formula & case & functional & remark & mixing enthalpy ΔH$_{mix}$ with respect to SbTaSe$_{4}$ and BiTaSe$_{4}$ in the same 2D structure [meV per atom] \\
\hline
BiSbSe$_{8}$Ta$_{2}$ & nanosheet & rev-vdW-DF2 & doubtful: the cell and its end members may not have kept one structure & 1.937 \\